formula, system, functional, remark, result
non-crystalline SiO2 with 4.1 surface OH groups per square nanometer, "reaction OH* + Si(OH)(OtBu)3 → C12H27O4Si* + H2O (Si(OH)(OtBu)3 = tris(tert-butoxy)(hydroxy)silane), 10 Pa gas pressure, 1.45 nm² cell", transition-state theory on HSE06-D3(BJ)//r2SCAN+rVV10, r2SCAN+rVV10 missed its lab check on sticking probabilities; one patch of a glass that a learned potential made; the slab has a lower form; with estimated vibrations, Arrhenius activation energy of the reaction from the adsorbed state (250 °C) 1.50 eV; log10 of the rate constant of the reaction from the adsorbed state in s⁻¹ (250 °C) -1.8; log10 of the reverse rate constant in s⁻¹ (250 °C) -1.8; log10 of the reaction probability per collision (250 °C) -6.7
"NH2/NH-terminated amorphous Si3N4 (4.3 NH2/nm², 4.3 NH/nm²)", "reaction N-H* + MoO2(acac)2 → N-MoO2(acac)* + Hacac (MoO2(acac)2 = bis(acetylacetonato)dioxomolybdenum) at a full inhibitor layer of acetylacetone (enol) (bound by Hacac + NH2* → C5H7O2* + NH3; 3.4 per nm²), less one molecule per cell,, 10 Pa gas pressure, 1.16 nm² cell", transition-state theory on r2SCAN+rVV10, not checked against measurements; crowded by its periodic images; its edge-sharing tetrahedra may be unusually reactive; one patch of a glass that a learned potential made; the slab has a lower form; with estimated vibrations, Arrhenius activation energy of the reaction from the adsorbed state (250 °C) 2.09 eV; log10 of the prefactor of the reaction from the adsorbed state in s⁻¹ (250 °C) 11.7; log10 of the rate constant of the reaction from the adsorbed state in s⁻¹ (250 °C) -8.5
bare Ru(0001), "reaction RuCp2 → C10H9Ru* + H* (by C-H scission; RuCp2 = bis(cyclopentadienyl)ruthenium) at a full inhibitor layer of pyridine (bound by pyridine → pyridine*; 2.5 per nm²), less one molecule per cell,, 1.57 nm² cell, gas at 10 Pa", transition-state theory on r2SCAN+rVV10, "not checked against measurements; from a constrained structure, not a true saddle; with estimated vibrations", Arrhenius activation energy of the reaction from the adsorbed state (250 °C) 0.14 eV; log10 of the prefactor of the reaction from the adsorbed state in s⁻¹ (250 °C) 13.1; log10 of the rate constant of the reaction from the adsorbed state in s⁻¹ (250 °C) 11.7; log10 of the reverse rate constant in s⁻¹ (250 °C) 7.4; log10 of the reaction probability per collision (250 °C) 0.0